Simulation summary

Task: estimate the hybrid DFT (HSE06) result for HgPbS2 [Cm, no. 8].
Answer: calculated direct gap E_g,dir 1.861 eV

Task: estimate the DFT-PBEsol result for TaW2MoP4 [P-6m2, no. 187].
Answer: min. optical phonon freq. at Γ (imag. as negative) 98.38 1/cm, ρ_ph(300 K) in the ab plane 18.61 micro-ohm cm, phonon resistivity ρ_ph parallel to c at T = 300 K 13.19 micro-ohm cm, λ_e-ph 0.305 and electron mean free path at 300 K 8.385 nm

Q: What does r²SCAN+SOC give for Mg3Ir2RuIn3 [P-62m]?
A: The V/N is 17.5 Å³ per atom.

Q: What does DFT (r2SCAN) give for BeCu2SnSeS3 [P1, no. 1] (pressure: 5 GPa)?
A: The V/N is 18.1 Å³ per atom.

Task: estimate the r²SCAN+rVV10 result for PtAlF6 [C2/m, no. 12].
Answer: min. optical phonon freq. at Γ (imag. as negative) 88.67 1/cm

Task: estimate the DFT (r2SCAN) result for BaPtO3 (barium platinate) [Cmcm, no. 63].
Answer: nearest-neighbor distance averaged over all atoms 2.177 Å, unit-cell parameter a 3.276 Å, length of lattice vector b 10.82 Å, lattice parameter c 7.774 Å and ⟨d⟩ from the Ba site to its 8 NNs 2.695 Å

Q: What does PET-OMAD-S (machine-learned potential) give for ordered Ga0.5Al1.5BP3 [P3m1, no. 156]?
A: The Hill-averaged shear modulus G_H is 52.65 GPa, the E_VRH is 133.9 GPa, the C11 is 164.4 GPa, the C12 is 60.31 GPa, the C13 is 53.42 GPa and the C33 is 222.4 GPa.

Task: estimate the DFT (r2SCAN) result for PtSiS [Pca21, no. 29] (pressure: 15 GPa) (remark: without LO-TO splitting).
Answer: highest optical phonon frequency at Γ 497 1/cm

Task: estimate the r²SCAN+D4 result for B4PAsSb2 [Pmm2, no. 25].
Answer: m_e* 0.33 m₀

Task: estimate the optB88-vdW result for AgLu2AsSe2 [I-4m2, no. 119].
Answer: reciprocal of the direction-averaged inverse hole effective mass 0.837 m₀, Hill-averaged shear modulus G_H 3.88 GPa, E_VRH 11.18 GPa, C11 59.83 GPa and C12 44.98 GPa

Q: What does DFT (LDA) give for ordered ReS1.25Se0.75 [P3m1, no. 156] (remark: doubtful: it includes the strain energy of another functional's geometry)?
A: The enthalpy of formation is -0.28 eV per atom.

Q: What does hybrid DFT (HSE06) give for Hf3NbBi2P2 [P3m1, no. 156] (fixed Hf3ZrBi2P2 cell)?
A: The density of states N(E) averaged over approximately E_F ± 0.2 eV is 0.292 states/eV per atom.

Task: estimate the hybrid DFT (HSE06) result for ordered Hg0.5Zn0.5Se0.25Te0.75 [P-4m2, no. 115].
Answer: min. optical phonon freq. at Γ (imag. as negative) 20.24 1/cm

Q: What does hybrid DFT (HSE06) give for LiAuH2 [R-3m]?
A: The calculated direct gap E_g,dir is 1.205 eV.

Q: What does hybrid DFT (HSE06) give for BaSr2Au3O6 [C2/m]?
A: The enthalpy of formation is -1.23 eV per atom.

Q: What does PET-OMat-S (machine-learned potential) give for ZrTi2TaGe2 [P4mm, no. 99] (remark: without LO-TO splitting)?
A: The highest optical phonon frequency at Γ is 336 1/cm.

Q: What does DFT (r2SCAN) give for Cd4BeS5 [I-4m2, no. 119] (remark: without LO-TO splitting)?
A: The highest optical phonon frequency at Γ is 507 1/cm.

Q: What does PET-MAD-S 1.6 (machine-learned potential) give for Ba2Ag2AsSb [P-6m2]?
A: The Hill-averaged shear modulus G_H is 30.28 GPa, the E_VRH is 74.42 GPa, the C11 is 98.38 GPa, the C12 is 31.39 GPa, the C13 is 22.77 GPa and the C33 is 69.02 GPa.

Q: What does HSE06+D3 give for XeF2 [I4/mmm] (at 4 GPa) (remark: without LO-TO splitting)?
A: The highest optical phonon frequency at Γ is 530 1/cm.

Q: What does r²SCAN+D3(BJ) give for Al3P2As [Imm2, no. 44] (-1.6% (001) biaxial strain)?
A: The calculated E_gap is 1.67 eV.

Task: estimate the ωB97X result for CuAlCOCl4 [P-1, no. 2] (-1% [100] uniaxial strain) (remark: doubtful: the cell may not be fully relaxed).
Answer: calculated E_gap 10.83 eV

Task: estimate the DFT-PBEsol result for BaPdGe3 [Fmm2, no. 42].
Answer: V/N 21.1 Å³ per atom

Task: estimate the DFT (LDA) result for Rb4HCl3 [Cmmm, no. 65] (pressure: 8 GPa).
Answer: calculated direct gap E_g,dir 3.829 eV

Task: estimate the SCAN result for Ba3SSe2 [Immm, no. 71] (remark: doubtful: it includes the strain energy of another functional's geometry).
Answer: enthalpy of formation -2.38 eV per atom

Q: What does GFN1-xTB (tight binding) give for chalcopyrite GaAlAs2 [I-42d]?
A: The V/N is 22.8 Å³ per atom.

Q: What does r²SCAN+D3(BJ) give for ordered GaTe0.25S0.75 [P3m1, no. 156] (-2.25% (0001) biaxial strain) (remark: doubtful)?
A: The lattice parameter c is 16.06 Å and the (0001) out-of-plane strain is 1.178 %.

Q: What does hybrid DFT (HSE06) give for AlHf4N4 [I4/m] (at 16 GPa)?
A: The V/N is 11.5 Å³ per atom.

Q: What does DFT-PBEsol give for InGa5AlP7 [R3m]?
A: The bulk modulus B_0 is 82 GPa.

Task: estimate the r²SCAN+rVV10 result for InPbCrF6 [P3, no. 143].
Answer: V/N 14.5 Å³ per atom

Q: What does hybrid DFT (HSE06) give for YbWF6 [Fm-3m, no. 225] (remark: doubtful: the result may have an error that comes from the set-up or the analysis; without LO-TO splitting)?
A: The highest optical phonon frequency at Γ is 615 1/cm.

Q: What does r²SCAN+D3(BJ) give for Y5InN6 [P2/m, no. 10] (+2.4% (010) biaxial strain)?
A: The V/N is 14.7 Å³ per atom.

Q: What does DFT (r2SCAN) give for BaAl2O4 [C2] (-2.4% uniaxial strain along [001])?
A: The calculated direct gap E_g,dir is 4.769 eV.
In the lab, unstrained BaAl2O4 (P63) shows a band gap of 5.8 eV (approximate).